{"formula": "orthorhombic PbCdAu₂S₄", "sg": "Pmn2₁, #31", "xc": "PET-OMat-S (machine-learned potential)", "remark": "without LO-TO splitting", "top zone-centre optical mode [1/cm]": 350}